Sn$_{3}$Pb$_{5}$SeTe$_{7}$ in Cm, neutral lead vacancy (V$_{Pb}$) (site 2 of 5), cell size N$_{atoms}$ = 48
functional: r2SCAN
mean radial displacement of the defect's first coordination shell (positive outward): 0.003 Å
maximum change in position of a host atom: 0.258 Å

ordered GaTe$_{0.5}$S$_{0.5}$ in P$\bar{3}$m1, 2D form, 2 layers thick
functional: r²SCAN+D3(BJ)
conduction band minimum below the vacuum level: 4.33 eV

orthorhombic gersdorffite (nickel arsenic sulfide), (010)-oriented surface, t$_{film}$ = 11.2 Å
functional: PBEsol+DMFT
long-time d-shell moment in the paramagnet (maximum over sites): 0.195 Bohr magnetons
max. d-shell μ$_{inst}$: 1.063 Bohr magnetons
mass enhancement m*/m: 1.343

barium disilicide(001) surface in P4$_{3}$32, t$_{film}$ = 5.0 Å
functional: PET-OMat-S (machine-learned potential)
surface energy: 0.53 J/m²

Zn$_{2}$CdSeTe$_{2}$ in I$\bar{4}$m2, neutral zinc vacancy (V$_{Zn}$), cell size N$_{atoms}$ = 30
functional: HSE06
theoretical largest gap near E$_{F}$: 1.748 eV
theoretical occupied-unoccupied gap: 0.000 eV

rhombohedral yttrium oxychloride, sulfur-for-chlorine substitution (S$_{Cl}$), 1 in every 8 substituted
functional: r²SCAN+D3(BJ)
substitutional energy: 3.41 eV

AgCaSr(100) surface in I4mm, t$_{film}$ = 7.6 Å
functional: EV93
remark: doubtful: the cells may differ in a second way, such as a distortion that only some of them made, so their differences needn't come from the stated change
N(E) within ~0.2 eV of E$_{F}$: 0.839 states/eV per atom

Sn$_{2}$VS$_{2}$Se$_{4}$ in Cm
functional: rVV10
mean interlayer d-spacing: 5.872 Å

Pb5S3Te2 in R-3m
functional: PBEsol
lowest ω$_{opt}$(Γ) (< 0 if imaginary): 27.61 cm⁻¹

ordered W$_{0.375}$Mo$_{0.625}$ in Im$\bar{3}$m, neutral carbon at an interstitial site (C$_{i}$), cell size N$_{atoms}$ = 32
functional: optB88-vdW
N(E) within ~0.4 eV of E$_{F}$: 0.630 states/eV per atom

Mo$_{9}$NbTa$_{2}$ in Immm
functional: r2SCAN
incompressibility: 254 GPa

rhombohedral BiFeO3 in R3c, Ag substituting for Bi, 1 in 6
functional: HSE12
remark: doubtful
theoretical largest gap near E$_{F}$: 1.479 eV

Ti$_{3}$Zr$_{3}$Ge$_{2}$Si in P$\bar{6}$2m
functional: PET-OMat-S (machine-learned potential)
remark: without LO-TO splitting
maximum zone-center phonon frequency (no LO-TO splitting): 429 cm⁻¹

Mg3Y3Au2Cu in P-62m, (10-10) surface, 6.5 Å film
functional: r2SCAN
N(E) within ~0.2 eV of E$_{F}$: 0.877 states/eV per atom

Pd3Ni in I4/mmm, Pt substituting for Ni, 1 in 8
functional: PBEsol
remark: doubtful
total spin moment m$_{s}$ of the cell: 12.74 Bohr magnetons

Rb$_{3}$OI(11$\bar{2}$0) surface in P6$_{3}$/mmc, t$_{film}$ = 15.4 Å
functional: LDA
conduction band minimum below the vacuum level: 1.61 eV

Y3Fe4Si4 in I-43m
functional: r²SCAN+rVV10
N(E) within ~0.4 eV of E$_{F}$: 0.811 states/eV per atom

TaSi3C4 in Amm2, neutral Si vacancy (site 1 of 2), 32-atom cell, from the pure elements
functional: HSE06
remark: doubtful: it includes the strain energy of another functional's geometry
E$_{form}$: 2.50 eV

ordered Sn$_{0.6}$Si$_{0.3}$Ge$_{0.1}$ in Imm2
functional: optB86b-vdW
N(E) within ~0.4 eV of E$_{F}$: 0.126 states/eV per atom

SnGePt$_{2}$O$_{8}$ in Immm
functional: HISS
remark: doubtful: the cell and its end members may not have kept one structure
ΔH$_{mix}$ relative to SnPtO$_{4}$ (Cmmm) and GePtO$_{4}$ (Cmmm): 15.69 meV/atom

Ga3AlBAs5 in Imm2, Sn substituting for Al, 1 in 5
functional: HSE06
remark: doubtful: it includes the strain energy of another functional's geometry
substitutional energy: 2.04 eV

Zr4SnC2Sb in P-6m2, (11-20) surface, 5.1 Å film
functional: r2SCAN
remark: doubtful
N(E) within ~0.2 eV of E$_{F}$: 0.520 states/eV per atom

cesium hexachloroniobate(V) in R$\bar{3}$m, tin-for-niobium substitution (Sn$_{Nb}$), 1 in every 4 substituted
functional: r2SCAN
substitutional energy: 4.24 eV

SnHfS$_{2}$Te$_{2}$ in Cm, neutral tin vacancy (V$_{Sn}$) (next to 4 S and 2 Te), cell size N$_{atoms}$ = 36
functional: HSE06
remark: doubtful: the average over energy may be far from the value at the Fermi level itself, and can even change the other way
N(E) within ~0.4 eV of E$_{F}$: 0.063 states/eV per atom

In$_{2}$Zn$_{2}$S$_{5}$ in R3m, silver-for-zinc substitution (Ag$_{Zn}$) (site 1 of 2), 1 in every 8 substituted
functional: HSE06+D3(BJ)
remark: doubtful
total spin moment m$_{s}$ of the cell: 0.000 Bohr magnetons
largest atomic spin magnetic moment: 0.000 Bohr magnetons

ScPdSn in P-62c, neutral Sc-on-Pd antisite (10-fold site), 36-atom cell, from the pure elements
functional: r2SCAN
remark: doubtful
E$_{form}$: 2.82 eV

Y$_{4}$MgTe$_{5}$(001) surface in I4/m, t$_{film}$ = 9.1 Å
functional: PET-OMat-S (machine-learned potential)
surface energy: 0.29 J/m²

ZnNiHfMg(110) surface in F$\bar{4}$3m, t$_{film}$ = 4.4 Å
functional: r²SCAN+rVV10
surface energy: 1.65 J/m²

silver chloride in R3m
functional: PET-OMAD-S (machine-learned potential)
formation enthalpy: -0.40 eV per atom
lab value: AgCl (Fm-3m): formation enthalpy -127.07 kJ/mol (298.15 K)

Cu$_{2}$Ir$_{3}$(10$\bar{1}$1) surface in R$\bar{3}$m, t$_{film}$ = 9.2 Å
functional: r²SCAN+SOC
N(E) within ~0.2 eV of E$_{F}$: 0.993 states/eV per atom

Pt$_{3}$V$_{2}$(110) surface in I4/mmm, t$_{film}$ = 7.6 Å
functional: PBEsol
surface energy: 2.89 J/m²

Hf$_{3}$Ge$_{2}$ in P4/mbm, indium-for-germanium substitution (In$_{Ge}$), 1 in every 12 substituted
functional: optB88-vdW
N(E) within ~0.4 eV of E$_{F}$: 0.696 states/eV per atom